Calculated properties

- BaCo$_2$Ga$_5$(010) surface [#71], 13.7 Å film: N12 work function 3.33 eV
- Sn$_7$Ge$_2$Si$_5$ [#160], Al replacing Ge (next to 1 Si and 3 Sn), 1 in 6: HSE06 substitution energy 0.45 eV
- La$_2$FeAlO$_6$(100) surface [#87], 8.1 Å film: WC (remark: not the ground state) largest spin moment on one atom 3.994 μB
- Cd2Zn3S2Te3 [R3m], neutral S vacancy (next to 1 Cd and 3 Zn), 30-atom cell, from the pure elements: HSE06 formation energy 2.62 eV